Task: estimate the ωB97M-V//ωB97X-D3(BJ) result for gaseous NbO(OH)(OiPr)2 (name: hydroxodiisopropoxooxoniobium).
Answer: O 2p contribution to the orbital from which the electron is removed in vertical ionisation 73 %, C 2p contribution to the orbital from which the electron is removed in vertical ionisation 18 %, H 1s contribution to the orbital from which the electron is removed in vertical ionisation 5 % and r_rms of the orbital vacated on vertical ionisation 2.4 Å